r²SCAN, with independent particles run on SrHg2In2 (I4/mmm) finished: extinction coefficient κ of the film at a wavelength of 365 nm = 3.24, refractive index n of the film at 365 nm = 1.76
r²SCAN, with independent particles run on Sc4AsS2 (Cmcm) finished: extinction coefficient κ of the film at a wavelength of 365 nm = 1.46, refractive index n of the film at 365 nm = 2.26